[r2SCAN meta-GGA] Ag self-diffusion along the Σ11 (113)[1-10] symmetric tilt grain boundary in fcc Ag (remark: this method missed its lab check): Ea along [1-10], with any defect formation energy included = 0.96 eV, Ea along [33-2], with any defect formation energy included = 1.33 eV